Crystal, Space group, System, Functional, Remark, Result
"initially bare Ru(10-10), after adsorbing 6.5 N per nm²", -, "reaction N(g) → N(surface), 0.92 nm² cell", RPBE//r2SCAN+rVV10, r2SCAN+rVV10 missed its lab check; r2SCAN+rVV10's magnetism here may be an artefact, "cumulative average reaction energy up to this coverage, starting from zero -5.29 eV"
N dangling bond (backed by two Si) with added H near the interface of SiO2 on Si3N4 (model 2), -, "a-Si3N4 side of interface 2, d = 2.9 Å", r²SCAN, one site in one model; shallow levels aren't counted; a lower structure may be missing, stable charge q between the valence and conduction band edges of a-Si3N4 0.00 e
pristine W(110) slab, -, "band of the in-plane vibration of H bonded to three W (mixed with the up-and-down vibration of H bonded to three W; the higher in wavenumber of 2 such; one mode per cell) at the reacting site before the step Cl* + H* → HCl (earlier: HCl dissociates at a bond to H), lateral cell size 1.1 nm²", r2SCAN+rVV10, not checked against measurements, I_IR per cell (E ⊥ surface) 0.2 km/mol
amorphous Ga-Zn-O with Ga:Zn = 1:1, -, "O atom (bonded to 1 Ga and 2 Zn; 2.83 Å from the defect) at interstitial H (charge -1; as H on metal; nearest metals Zn at 1.6 Å, Zn at 1.8 Å, Ga at 3.1 Å, Ga at 3.1 Å and Zn at 3.3 Å)", r²SCAN, such values missed their lab check; a learned potential made the glass; usually not the lowest form at this charge, ¹⁷O QCC (C_Q) 4.50 MHz; asymmetry parameter η of the electric field gradient tensor 0.48
amorphous In-Ga-O with In:Ga = 1:1, -, "In atom (bonded to 5 O; 3.96 Å from the defect) at an O vacancy with one H 3.7 Å away (charge -1; as H on metal; the missing O was bonded to 1 In and 2 Ga; the metals nearest to the vacant site are In at 1.5 Å, In at 2.0 Å, In at 2.4 Å, In at 3.3 Å and Ga at 3.3 Å)", HSE06 on r2SCAN geometries, "such values missed their lab check, which had only other elements; a learned potential made the glass; it may ionize in a larger cell; metals trap two of the electrons, and in HSE06 such forms are almost never as stable as charge +1; the sign means little, as η is near 1", QCC C_Q for In-115 336 MHz
product complex of the gas-phase reaction Ru(cyclo[CHCHCHCHN])(EtCp) + Si(CH3)(OSiH3)3 → Ru(cyclo[CHCHCHCHN])(CH3) + Si(OSiH3)3(cyclo[C(CH2CH3)CHCHCHCH]), -, singlet; second reactant: a molecular model of a methyl; surface modeled: a low-k organosilicate, PBE0-D3(BJ)//ωB97X-D3(BJ), not checked against measurements, enthalpy at 298 K with respect to the infinitely separated reactants 155.0 kJ/mol
bixbyite indium oxide, #206, "lanthanum-for-indium substitution, indium site of C2 point symmetry, charge q = +2, scattering from mobile carriers omitted, [defect] = 1 × 10²⁶ m⁻³", HSE06 (partly with r2SCAN force constants) + T-matrix and Boltzmann transport, the same calculation in r2SCAN missed its lab check on dopants that give free carriers; the defect's scattering is probably a little low, lattice thermal conductivity κ_L at 300 K including only the force-constant perturbation of the defect 8.64 W m⁻¹ K⁻¹
amorphous Ga-Zn-O with Ga:Zn = 1:2, -, "Zn atom (bonded to 4 O; 3.96 Å from the defect) at interstitial H (charge -1; as a hydroxyl; nearest metals Zn at 2.2 Å, Zn at 2.4 Å, Zn at 2.4 Å, Zn at 2.5 Å and Zn at 2.6 Å)", r²SCAN, "not checked against measurements; a learned potential made the glass; metals trap two of the electrons, and in HSE06 such forms are almost never as stable as charge +1; includes a lasting rearrangement of the glass; without the cell's charged background, about 0.2 eV higher per unit of positive charge; with the core hole its sign may differ", Zn 1s XPS binding energy shift (initial-state approximation) referenced to the mean of all Zn sites in the defect-free film 0.03 eV; initial-state Zn 1s core-level binding energy shift relative to the same atom in the defect-free structure -0.06 eV
ZnF2(101), -, "reaction Zn* + F* + Hhfac(g) → Zn(hfac)* + HF(g) at a top Zn atom (originally bonded to 5 F), lateral cell area of 1.32 nm²", r2SCAN+rVV10, not checked against measurements, reaction energy ΔE for taking up the ligand -0.71 eV
amorphous InGaZnO4 (cooled at 270 K/ps), -, "Zn atom (bonded to 6 O; 3.66 Å from the defect) at two interstitial H from a split H2 (charge 0; as one H on metal and a hydroxyl; the metals nearest to either H are Zn at 1.7 Å, In at 2.1 Å, Zn at 2.5 Å, Zn at 2.5 Å and In at 2.7 Å)", r²SCAN, not checked against measurements; a learned potential made the glass; with the core hole its sign may differ, Zn 1s XPS binding energy shift (initial-state approximation) referenced to the mean of all Zn sites in the defect-free film -0.36 eV; initial-state Zn 1s core-level binding energy shift relative to the same atom in the defect-free structure -0.01 eV
a free-standing (001) film of 6 cation layers cut from polar orthorhombic (Pca21) ZrO2, -, "polar axis c, 1×2 cell, with 2 × (OH⁻ added on the positive face and H⁺ added on the negative face), doped with 2 Lu for Zr and 1 O vacancy per 53 Å² cell, dopants in the outermost cation layer at the polarization's negative face", LDA on r2SCAN+rVV10 geometries, not checked against measurements; sensitive to the arrangement of H, change in vacuum-level discontinuity on dopant incorporation (surface with positive polarization charge minus surface with negative polarization charge) -0.78 eV
Ga DB backed by three N atoms near the interface of SiO2 with the polar faces of GaN, -, "0.7 Å into the GaN from interface 1, the Ga face, (0001), of GaN against SiO2, total charge 0, reaction: among the atoms of Ga• + H2S, a step that breaks Ga-O, Ga-O and S-H and forms Ga-H and Ga-S", RPBE, "one path at one site in one model; a more direct path may be much lower; the top is that of the reactants' approach, before the bond breaks; not checked against measurements", "TS energy referenced to the separated reactants, neutral dangling bond and gas-phase H2S 2.19 eV"
"rearranged form of bare C54-TiSi2(001), after adsorbing 5.1 S per nm²", -, "removal of one surface atom as Ti(g), 1.57 nm² cell", RPBE//r2SCAN+rVV10, "not checked against measurements; a rebuilt layer, which a real surface needn't reach; an upper bound", "lowest-energy removal cost among the sites examined, any ligands taken off the surface 6.22 eV"
(10-10) face of beta-Si3N4 carrying 4.5 NH2 and 4.5 NH groups per square nanometer, -, "etch step (*N)Si(OH)3 + H2O(g) → *NH + Si(OH)4(g) (H2O breaking the last Si-N back bond; once the site has reacted with 2 H2O; the site also has a dative bond to *NH2), periodic slab with a lateral area of 1.32 nm²", transition-state theory on RPBE//r2SCAN+rVV10, r2SCAN+rVV10 missed its lab check on barriers; a barrierless path may exist; a higher saddle may lie on the way; a lower path may exist, log10 of the forward rate per vacant site (s⁻¹) from the gas at a reactant partial pressure of 1 Torr and 25 °C -13.0; log10 of the forward rate per vacant site (s⁻¹) from the gas at a reactant partial pressure of 1 Torr and 250 °C -6.5; log10 of the forward rate per vacant site (s⁻¹) from the gas at a reactant partial pressure of 1 Torr and 600 °C -3.0; decadic logarithm of the barrier-crossing rate constant in s⁻¹ from the adsorbed state at 25 °C -6.8; decadic logarithm of the barrier-crossing rate constant in s⁻¹ from the adsorbed state at 250 °C 1.3
single-layer NbOI2-type NbOClI in which Cl and I occupy alternate bridge sites and each short metal pair straddles a bridging Cl, -, optimized after seeding polar displacements, PBEsol, not checked against measurements, E_VBM − E_vac (top side) -5.740 eV; conduction-band minimum (CBM) measured from the upper-surface vacuum level -5.033 eV
Si(001)-(2×1) surface terminated with hydrogen except at the reaction site, -, "band of the symmetric N-H stretch of NH2 bonded to Ge (one mode per cell) at the reacting site after the step NH3(g) → NH2* + H* (at the two atoms of one dimer (bare Ge and bare Ge)), lateral cell size 2.4 nm²", r2SCAN+rVV10, not checked against measurements; the product may have lower forms, I_IR per cell (E ⊥ surface) 2.2 km/mol
hcp Hf (10-16)[1-210] symmetric tilt grain boundary, -, -, RPBE, the same calculation in r2SCAN missed its lab check, grain boundary formation energy 0.855 J/m^2
amorphous Ga-Zn-O with Ga:Zn = 1:5, -, "O atom (neighbours Zn at 1.95 Å (which has 3 O), Zn at 1.97 Å (4 O), Zn at 2.05 Å (4 O), Zn at 2.10 Å (4 O); 2.95 Å from the defect) at an O vacancy holding one H (charge +1; as H on metal; the missing O was bonded to 2 Ga and 1 Zn; nearest metals Ga at 1.9 Å, Ga at 2.0 Å, Zn at 2.6 Å, Zn at 3.0 Å and Zn at 3.4 Å)", HSE06 on r2SCAN geometries, such values missed their lab check; a learned potential made the glass, ¹⁷O QCC (C_Q) -3.03 MHz; asymmetry parameter η of the electric field gradient tensor 0.72
TiSi, Pnma, "Sn on Si's site, rich limits set by the pure elements or spontaneous vacancies, ignoring other compounds", RPBE on r2SCAN geometries, not checked against measurements, heat of solution of bulk tin at the Ti-rich limit 0.47 eV; heat of solution of bulk tin at the Si-rich limit 1.95 eV
Ge4SeS3, #2, "interstitial tantalum, ordered alloy", r2SCAN+rVV10, this charge state isn't settled, "d_min(Ta–S), q = +5 2.36 Å; d_min(Ta–S), q = +4 2.37 Å; d_min(Ta–S), q = +3 2.46 Å; d_min(Ta–S), q = +2 2.44 Å; d_min(Ta–S), q = +1 2.24 Å; d_min(Ta–S), q = 0 2.46 Å"
SiCl4 on Co/Si-terminated CoSi(100) at an EtCp precoverage of 1.9 per nm², -, simulation cell of 1.56 nm² in the surface plane, optB88-vdW//rev-vdW-DF2, the same calculation in rev-vdW-DF2 missed its lab check on clean surfaces; the clean surface's cell may differ in width, ΔΔE_ads vs. clean surface (positive = weaker binding) 0.01 eV
reaction PH* → H* + P* on Al/Cu-terminated θ-CuAl2(101), -, -, r2SCAN+rVV10//rev-vdW-DF2, not checked against measurements, ΔE_rxn (species adsorbed separately) -0.32 eV
molybdenum disilicide, #139, interstitial silicon, RPBE, the same calculation in r2SCAN missed its lab check on diffusion in compounds; may not be converged with the cell's size, "activation enthalpy of diffusion perpendicular to c, ΔH_f + ΔH_m, at stoichiometry and 300 °C 5.20 eV"
"amorphous multicomponent oxide with In, Ga and Zn cations in a mole ratio of 3:1:1", -, "In atom (with a share of the trapped electrons; neighbours O at 2.07, 2.24, 2.25 and 2.36 Å; nearest metal Zn at 2.56 Å; 3.49 Å from the defect) at interstitial H (charge -1; as a hydroxyl; nearest metals Zn at 2.6 Å, In at 2.9 Å, In at 2.9 Å, Ga at 3.0 Å and In at 3.1 Å)", LAK on r2SCAN geometries, "such values missed their lab check, which had only other elements; a learned potential made the glass; it may ionize in a larger cell; metals trap two of the electrons, and in HSE06 such forms are almost never as stable as charge +1", QCC C_Q for In-115 -409 MHz; asymmetry parameter η of the electric field gradient tensor 0.45
[VO(C6H5O7)(H2O)2]⁻ anion in water, -, "distorted octahedral, doublet, ligand bound by 1 alcohol O and 2 carboxyl O, protonated at carboxyl O; ligand, in any protonation state: citrate", B3LYP-D4/C-PCM with no outer waters, -, V–O bond length to the ligand's alcohol group 1.916 Å; shortest distance from V to a coordinated carboxyl O atom 1.985 Å; largest distance from V to a coordinated carboxyl O atom 2.166 Å; bond length R(V–O_oxo) 1.607 Å; V–O(water) bond distance 2.129 Å
adsorbate-free α-Al2O3(0001), -, "ordered monolayer of the carboxylic acid C12H25NO2 (R-COOH → RCOO* + H*, R = 11-aminoundecyl, H* on a surface anion), 3.41 molecules/nm², 2 per cell", r2SCAN+rVV10 on rev-vdW-DF2 geometries, not checked against measurements, "ΔE_rxn per molecule (vs uncoated surface + gas, negative if favourable) -3.35 eV"
H at an interstitial site in amorphous In-Ga-Sn oxide (In:Ga:Sn = 1:1:1 at. ratio), -, "charge state q = -1, hydroxyl with r(O–In) = 2.20, 2.23 Å, r(O–Ga) = 2.30 Å and r(H···O) = 1.88 Å to the next O", r²SCAN, a learned potential made the glass; this method's wavenumbers just missed their lab check, harmonic O-H stretching frequency 3532 cm^-1; O-H bond length 0.974 Å; Bader atomic charge of H 0.59 e
monoclinic ZrO2, P21/c, "Al on Zr's site next to La on Zr's site, charge -1, spin 1/2, about C1 symmetry, nucleus: Al with 6 O at 1.86 to 2.16 Å, part of the defect, 1.88 Å from the atom with the most spin", PBEsol on HSE06 geometries, this charge is never the stable one; the isotropic part lacks core polarization, isotropic hyperfine parameter a for ²⁷Al -11.1 MHz; ²⁷Al anisotropic hyperfine constant b (A∥ = a + 2b) 0.82 MHz
the reaction SiH3CH3* → SiH2CH3* + H* on Si-terminated Mo3Si(110) precovered with 3.0 CO per nm², -, 1.35 nm² cell, harmonic transition-state theory on optB88-vdW//rev-vdW-DF2, the same calculation in rev-vdW-DF2 missed its lab check on clean surfaces' barriers, "log10(k_1/s⁻¹), forward step, T = 200 °C 10.3; log10(k_1/s⁻¹), forward step, T = 300 °C 10.7; log10(k_1/s⁻¹), forward step, T = 400 °C 11.0; log10 k_b (s⁻¹ per site, unit coverages) at 300 °C 10.7; log10 of the probability of reaction per impinging gas molecule at 300 °C, provided the layer does not block it 0.0"
an extra Sn atom in amorphous Ni50Ta50, -, "relaxed from the largest voids, mean over sites", PBEsol on r2SCAN geometries, not checked against measurements; a learned potential made the glass; some hops end in hardly any well, "insertion energy at the transition state of the easiest hop, with respect to bulk Sn 2.41 eV"
cubic yttrium oxide, #206, "nitrogen-for-oxygen substitution neighboring interstitial hydrogen, charge -1, spin 1/2, about C1 symmetry, nucleus: Y with 5 O at 2.24 to 2.39 Å, 1 N at 2.43 Å and 1 H at 2.53 Å, with the most spin", HSE06, "hardly checked against measurements for such a metal; this charge is never the stable one; the orbital term is left out, and may be large; the isotropic part lacks core polarization", smallest-magnitude principal value of the ⁸⁹Y hyperfine tensor -25.6 MHz; yttrium-89 principal hyperfine coupling of intermediate magnitude -26.9 MHz; ⁸⁹Y hyperfine A-tensor eigenvalue of largest magnitude -37.3 MHz
amorphous In-Ga-O with In:Ga = 1:5, -, "H atom (neighbours In at 1.76 Å (which has 4 O); nearest O at 2.58 and 2.61 Å) at interstitial H (charge -1; as H on metal; nearest metals In at 1.8 Å, Ga at 2.5 Å, Ga at 2.7 Å, Ga at 2.9 Å and Ga at 3.0 Å)", r²SCAN, "such values missed their lab check, which had only other elements; a learned potential made the glass; usually not the lowest form at this charge", ²H quadrupolar coupling constant (C_Q) 0.051 MHz; asymmetry parameter η of the electric field gradient tensor 0.13